Calculated properties

formula  symmetry  case  method  remark  result  experimental value
As<sub>2</sub>Ge<sub>2</sub>Tc<sub>5</sub>  C2/m  -  PBEsol  -  cell volume per atom 15.6 Å3/atom  -
F<sub>3</sub>NaSn  Pnma  -  HSE06  -  theoretical lowest direct bandgap 4.98 eV  -
WRe3C2  P-6m2  -  r2SCAN  -  ρ(300 K) for 8 nm × 8 nm wire from r2SCAN 28.3 μΩ-cm  -
O<sub>11</sub>Sc<sub>2</sub>Si<sub>4</sub>  C2/c  -  HSE06  -  theoretical energy gap 6.63 eV  -
Ag<sub>3</sub>NaSe<sub>6</sub>Ti<sub>2</sub>  P31m  -  r2SCAN+rVV10  -  cell volume per atom 22.3 Å3/atom  -
TiTaO3N  P21  -  r2SCANh  without LO-TO splitting  highest phonon wavenumber at q = 0 (without LO–TO splitting) 852 cm⁻¹  -
RbSb<sub>2</sub>Zn<sub>2</sub>  C2/m  non-spin-polarized  r2SCAN  -  theoretical energy gap 0.00 eV  -
La3YNi2Ti2O12  P-1  -  r2SCAN  -  G 80 GPa; Young modulus 208 GPa  -
CaCu<sub>2</sub>Si<sub>2</sub>  I4/mmm  -  r2SCAN  -  bulk modulus B<sub>0</sub> 101 GPa  bulk modulus = 93 GPa
Cu<sub>3</sub>K<sub>2</sub>O<sub>12</sub>Se<sub>4</sub>  P-1  -  r2SCAN+U  without scattering by spins  r2SCAN+U phonon thermal conductivity in the a direction at room temperature from Boltzmann transport theory 1.30 W/mK; b-axis lattice thermal conductivity κ<sub>l</sub> at room temperature from Boltzmann transport theory at the r²SCAN+U level 2.53 W/mK; κ<sub>L</sub> along c at room temperature (r2SCAN+U, phonon BTE) 0.83 W/mK; phonon thermal conductivity κ<sub>ph</sub> in the direction where it is highest, from the Boltzmann equation with r2SCAN+U at room temperature 2.53 W/mK; r2SCAN+U BTE mean phonon thermal conductivity at room temperature neglecting phonon-isotope scattering 1.40 W/mK  -
Al<sub>2</sub>As<sub>4</sub>MgSi  P-42m  temperature: 300  r2SCAN  -  highest principal lattice thermal conductivity (LTC) at room temperature from an r2SCAN phonon BTE calculation 40.30 W/mK; r2SCAN-BTE orientationally averaged lattice thermal conductivity at room temperature in the isotopically pure limit 38.07 W/mK; Γ<sub>4ph</sub>/Γ<sub>total</sub> of heat-carrying phonons at room temperature (r2SCAN, BTE) 14.0 %; phonon mean free path at 50% cumulative lattice thermal conductivity at room temperature (BTE, r2SCAN) 212.7 nm; κ<sub>L</sub> along a at room temperature (BTE, r2SCAN) 36.30 W/mK; κ<sub>lat</sub>,b (300 K, BTE, r2SCAN) 36.30 W/mK  -
(110)-oriented Cs<sub>2</sub>STe<sub>2</sub> surface  P2<sub>1</sub>  -  r2SCAN+rVV10  -  surface energy per unit area 0.27 J m⁻²  -
BPd<sub>5</sub>  P2<sub>1</sub>/c  -  r2SCAN  -  theoretical energy gap 0.00 eV  -
Cu2SeO4  P213  temperature: 300  Boltzmann equation in PET-MAD, on a structure that the potential relaxed and DFT didn't  -  average phonon thermal conductivity at room temperature from Boltzmann transport with an ML potential 0.86 W/mK; lattice thermal conductivity along the most conductive direction at room temperature from the Boltzmann transport equation with a machine-learned potential 0.86 W/mK; smallest eigenvalue of κ<sub>lat</sub> (ML potential, phonon BTE, T = 300 K) 0.86 W/mK; κ<sub>L</sub>,max/κ<sub>L</sub>,min at room temperature (MLIP, BTE) 1.00; average lattice thermal conductivity without isotope scattering at room temperature from the Boltzmann transport equation with a machine-learned interatomic potential 0.86 W/mK; average phonon broadening relative to mode frequency at room temperature from the BTE with a machine-learning force field 5.70 %  -
CrMg<sub>4</sub>S<sub>5</sub>  Cc  temperature: 300  Boltzmann equation in the hybrid HSE06  -  HSE06 average phonon linewidth-to-frequency ratio at room temperature 1.9 %  -
LiCaCuSiS4  Pc  -  a fit to the RPA's screening (on r2SCAN's bands)  -  screening parameter μ 1.25 Å⁻¹  -